First-principles data

| Formula | Symmetry | Case | Method | Remark | Isotropic ³¹P hyperfine coupling a [MHz] | Axial ³¹P hyperfine coupling b (A∥ = a + 2b) [MHz] |
|---|---|---|---|---|---|---|
| cubic GaP | - | substitutional Ru on the Ga site (Ru(Ga)), charge -1, spin 1, about C3v symmetry, nucleus: P with 1 Ru at 2.30 Å and 3 Ga at 2.33 to 2.37 Å, 2.3 Å from the atom with the most spin, mean of 3 alike | r2SCAN on HSE06 geometries | the ground state is unsure; the isotropic part lacks core polarization | 55.5 | 11.3 |
| zinc blende InP | F-43m, #216 | antisite In on the P sublattice (In(P)), charge -1, spin 1/2, about Cs symmetry, nucleus: P with 4 In at 2.54 to 2.61 Å, 4.14 Å from the atom with the most spin, mean of 2 alike | PBEsol on HSE06 geometries | the isotropic part lacks core polarization; in a test radical the isotropic part was over 25% off the all-electron value | 65.9 | 15.4 |